Calculated properties

According to RPBE at r²SCAN's lattice, P_Ge in zinc-blende SiGe (an ordered alloy, charge +1, Td symmetry, local vibrational mode: the highest of 2, 3-fold degenerate) has a harmonic frequency calculated in the 64-atom host supercell with one k-point of 424 cm⁻¹. According to GGA-PBEsol, the band of the O-H stretch of weakly hydrogen-bonded OH bonded to Ga and W (one mode per cell) at the reacting site before the step O-H* + O-WF5* → (O)2WF4* + HF (earlier: WF6 binds at O-H and loses F as HF) on a-InGaZnO4 terminated by OH at an areal density of 6.9 nm⁻² (in-plane cell area of 1.2 nm²) (remark: such values missed their lab check in r2SCAN+rVV10; one small patch, and a learned potential made the glass) has a wave number (harmonic) of 3515 cm⁻¹. At the r2SCAN meta-GGA level, Si on Y's site next to interstitial H in cubic Y2O3 (space group Ia-3) (charge +2, C1 symmetry, local vibrational mode: the 5th highest of 7) (remark: its lab check passed, but had no case like this) shows a wave number within the harmonic approximation of 779 cm⁻¹ and an ω_harm (defect ²⁸Si → ³⁰Si) of 768 cm⁻¹. At the r²SCAN+rVV10 level, the band of the wag of NH2 bonded to Ga (2 modes per cell) at the reacting site before the step N-H* + SiMe3(NMe2) → N-SiMe3* + HNMe2 on GaN(10-10) fully covered with Ga–NH2 and N–H groups (one adsorbate per top-layer Ga or N) (in-plane cell area of 1.0 nm²) shows an intensity-weighted centroid of the harmonic frequencies of 701 cm⁻¹ and a harmonic wavenumber after deuteration (H → D) of 521 cm⁻¹. At the r²SCAN+rVV10 level, the band of the skeletal bend at C bonded to Mo and O (mixed with the skeletal bend at Mo bonded to three Al and five C; the 4th highest in wavenumber of 4 such; one mode per cell) at the reacting site after the step Mo(CO)6 → Mo(CO)5* + CO* on Al(111) with no preadsorbed species (in-plane cell area of 1.1 nm²) (remark: such values missed their lab check in r2SCAN+rVV10; the product may have lower forms) shows a wave number (harmonic) of 337 cm⁻¹. According to rev-vdW-DF2, the band of the skeletal bend at C bonded to O, two Ru and W (mixed with the skeletal bend at Ru bonded to C, O and 9 Ru; the 3rd highest in wavenumber of 3 such; one mode per cell) at the reacting site after the step W(CO)6 → W(CO)5* + CO* on Ru(0001) with no preadsorbed species (in-plane cell area of 1.0 nm²) (remark: such values missed their lab check in r2SCAN+rVV10; the product may have lower forms) has a wave number (harmonic) of 349 cm⁻¹. At the rev-vdW-DF2 level, the band of the Hf-O stretch of OH bonded to Hf (the highest in wavenumber of 3 such; one mode per cell) at the reacting site after the step O-HfCl(OH)2* + H2O → O-Hf(OH)3* + HCl (earlier: HfCl4 binds at O-H and loses Cl as HCl, then H2O replaces the grafted group's Cl with OH, releasing HCl (twice)) on α-cristobalite SiO2(101) slab bearing 4.9 single silanols (≡Si-OH) per square nanometer of surface (in-plane cell area of 1.6 nm²) (remark: such values missed their lab check in r2SCAN+rVV10; the product may have lower forms; less sure, as it couples to atoms that were held) shows a wave number (harmonic) of 681 cm⁻¹. At the r2SCAN meta-GGA level, Ga_Zn–N_O in wurtzite zinc(II) oxide (charge 0, Cs symmetry, local vibrational mode: the 3rd highest of 4, mainly a stretch of Zn-N) (remark: its lab check passed, but had no case like this; may lie within the host's longitudinal optical band) shows a wave number within the harmonic approximation of 600 cm⁻¹. At the GGA-PBEsol level, the band of the symmetric Si-C stretch of CH3 bonded to Si (one mode per cell) at the reacting site after the step Ge-H* + SiMe3(NMe2) → Ge-SiMe3* + HNMe2 on Ge(111) with 100% of its topmost atoms present as Ge–H (one H each) (in-plane cell area of 1.2 nm²) (remark: the product may have lower forms) shows a wave number (harmonic) of 616 cm⁻¹. According to r2SCAN meta-GGA, Si_La–Sr_La in A-lanthana (charge -2, C1 symmetry, local vibrational mode: the 2nd highest of 2, mainly a stretch of O-Si) (remark: its lab check passed, but had no case like this; the structure may be metastable in r2SCAN) has a wave number within the harmonic approximation of 678 cm⁻¹, an ω_harm (defect ²⁸Si → ³⁰Si) of 670 cm⁻¹ and a harmonic wavenumber after ¹⁶O → ¹⁸O isotopic substitution of one oxygen atom 1.72 Å from the defect's silicon of 657 cm⁻¹. At the GGA-PBEsol level, the band of the symmetric C-H stretch of CH3 bonded to C (the lower in wavenumber of 2 such; one mode per cell) at the reacting site before the step ZnEt* → Zn* + Et* (earlier: ZnEt2 dissociates at its bond to Et) on Ir(111) with no preadsorbed species (in-plane cell area of 1.0 nm²) (remark: such values missed their lab check in r2SCAN+rVV10) shows a wave number (harmonic) of 2839 cm⁻¹. According to r2SCAN meta-GGA, a vanadium substitutional on Si adjacent to a C self-interstitial in 4H-silicon carbide (4H polytype, charge +1, C3v symmetry, local vibrational mode: the only one, mainly a stretch of C-C) (remark: the ground state's spin is unsure) has a wave number within the harmonic approximation of 1613 cm⁻¹, a harmonic vibrational wavenumber after ¹²C → ¹³C isotopic substitution of the defect's C of 1576 cm⁻¹ and a harmonic frequency with one ¹²C atom 1.32 Å from the defect's C replaced by ¹³C of 1589 cm⁻¹. According to GGA-PBEsol, the band of the rock of CH3 bonded to Si (the 2nd highest in wavenumber of 3 such; 2 modes per cell) at the reacting site before the step O-SiMe3* + AlMe3 → O-AlMe2* + SiMe4 (earlier: SiMe3(NMe2) binds at O-H and loses NMe2 as HNMe2) on hydroxylated α-Al2O3(0001) with a bridging OH density of 15.3 nm⁻² (in-plane cell area of 1.4 nm²) (remark: such values missed their lab check in r2SCAN+rVV10) has an intensity-weighted centroid of the harmonic frequencies of 729 cm⁻¹. At the r²SCAN+rVV10 level, a gain peak (mostly the symmetric Ge-H stretch of GeH3 bonded to Ge) in the infrared difference spectrum (after less before, reacting groups only, field normal to the surface, 20 cm-1 line width) of the step Ge2H6(g) → Ge2H5* + H* (at two bonded surface atoms (bare Si and bare Si)) on Si(110) slab with H atoms on the remaining surface sites (in-plane cell area of 1.3 nm²) (remark: the product may have lower forms) shows a wave number (harmonic) of 2132 cm⁻¹. According to HSE06 at r²SCAN's lattice, C_As–C_As in CuAu-I ordered InGaAs2 (In and Ga in alternate (001) planes (the real alloy is mostly random), charge +2, C1 symmetry, local vibrational mode: the 2nd highest of 4 found about its light atoms) has a harmonic frequency calculated in the 64-atom host supercell with one k-point of 427 cm⁻¹. According to rev-vdW-DF2, the band of the O-H stretch of OH bonded to Hf (one mode per cell) at the reacting site before the step O-H* + TaCl5 → O-TaCl4* + HCl on hydroxylated m-HfO2(-111) surface (OH coverage: 2.3 nm⁻² terminal, 2.3 nm⁻² bridging) (in-plane cell area of 1.3 nm²) (remark: such values missed their lab check in r2SCAN+rVV10) has a wave number (harmonic) of 3684 cm⁻¹.